Computed values

| Crystal | Space group | Case | Theory | Binding energy from the Fermi level [eV] | Binding energy shift [eV] | Initial state part of the shift [eV] | Screening part of the shift [eV] |
|---|---|---|---|---|---|---|---|
| L12 Pt<sub>3</sub>Ga | Pm-3m | Ga 2p core level, reference: gallium, in space group 64 | r2SCAN | 1116.48 | 0.08 | -0.31 | 0.39 |
| Rh<sub>4</sub>Zn<sub>2</sub>GaGe | P4/mmm | Ge 3d core level, reference: germanium, in space group 227 | r2SCAN | 29.66 | 0.30 | 0.56 | -0.26 |
| TiCu<sub>2</sub>P | I4<sub>1</sub>/amd | P 2p core level, reference: CoP, in space group 62 | r2SCAN | 128.93 | -0.57 | -0.78 | 0.21 |
| Fe<sub>5</sub>Si<sub>3</sub> | P6<sub>3</sub>/mcm | Si 2p core level, reference: silicon, in space group 227 | r2SCAN | 99.06 | 0.27 | 0.42 | -0.15 |
| rutile TaO<sub>2</sub> | - | Ta 4f core level, reference: tantalum, in space group 229 | r2SCAN | 24.26 | 2.66 | 2.83 | -0.18 |
| TaPd<sub>2</sub> | Immm | Ta 4f core level, reference: tantalum, in space group 229 | r2SCAN | 22.98 | 1.38 | 1.47 | -0.09 |
| Nb5Ge3 | I4/mcm | Ge 3d core level, reference: germanium, in space group 227 | r2SCAN | 28.61 | -0.75 | -0.50 | -0.26 |
| AlTi<sub>7</sub>N<sub>8</sub> | Fm-3m | Al 2p core level, reference: aluminium, in space group 225 | r2SCAN | 74.75 | 2.05 | 1.00 | 1.05 |
| epsilon-Fe2N-type W<sub>2</sub>C | - | W 4f core level, reference: tungsten, in space group 229 | r2SCAN | 31.71 | 0.31 | 0.51 | -0.21 |
| cubic TaC | - | Ta 4f core level, reference: tantalum, in space group 229 | r2SCAN | 23.53 | 1.93 | 1.86 | 0.07 |
| AgSbTe2 | R-3m | Ag 3d core level, reference: silver, in space group 225 | r2SCAN | 368.13 | -0.17 | -0.42 | 0.25 |
| kagome Fe3Sn2 | R-3m | Sn 3d core level, reference: white tin, in space group 141 | r2SCAN | 484.91 | 0.01 | -0.12 | 0.13 |
| ordered GeTe<sub>0.5</sub>Se<sub>0.5</sub> | Pm | Se 3d core level, reference: 2H-NbSe2, in space group 194 | r2SCAN | 54.64 | 1.54 | 1.31 | 0.23 |
| Ba<sub>4</sub>NiRh<sub>2</sub>Zn | P-6m2 | Zn 2p core level, reference: zinc, in space group 194 | r2SCAN | 1021.23 | -0.57 | -0.48 | -0.09 |
| ScCo | Pm-3m | Co 2p core level, reference: CoTe2, in space group 164 | r2SCAN | 778.09 | 0.03 | 0.09 | -0.06 |
| Hf6Zn6O | Fd-3m | Hf 4f core level, reference: hafnium, in space group 194 | r2SCAN | 14.03 | -0.17 | -0.11 | -0.06 |